DFT results

GFN1-xTB (tight binding) run on GeSi2N4 (space group Pm), biaxially strained by -2.4% in the (100) plane finished: average electron effective mass = 1.16 m_e
DFT-PBE run on yttrium fluoride (YF3) (space group Fm-3m), in the unit cell of BiF3 finished: average electron effective mass = 1.04 m_e